Simulation summary

crystal & symmetry & theory & bulk elastic modulus [GPa] & lab value \\
\hline
Mn$_{3}$Pd$_{5}$ & Cmmm & DFT (PBEsol) & 168 & - \\
MgZn$_{3}$Te$_{4}$ & P$\bar{4}$m2 & r²SCAN+rVV10 & 48 & - \\
L21 MgNi$_{2}$Sb & - & DFT-LDA & 140 & - \\
Ho$_{2}$GaSe & Cmcm & r2SCAN meta-GGA & 82 & - \\
Ag$_{3}$BiO$_{3}$ & I4$_{1}$ & r2SCAN meta-GGA & 63 & - \\
Gd$_{3}$CuO$_{6}$ & P$\bar{1}$ & r²SCAN+U & 141 & - \\
Hg8Cd3WTe8S4 & Cm & r²SCAN+rVV10 & 42 & - \\
C$_{8}$O$_{4}$Se$_{2}$ & Pnnm & r²SCAN+rVV10 & 16 & - \\
PbTeO3 & P41 & r²SCAN+rVV10 & 44 & - \\
C15 TaV2 & Fd-3m & DFT-LDA & 223 & bulk modulus = 200 GPa (C15, at low temperatures) \\
YHf$_{2}$In$_{4}$ & I4/mmm & r²SCAN+rVV10 & 90 & - \\
Cu$_{2}$CdSnSe$_{2}$S$_{2}$ & C2 & r2SCAN meta-GGA & 66 & - \\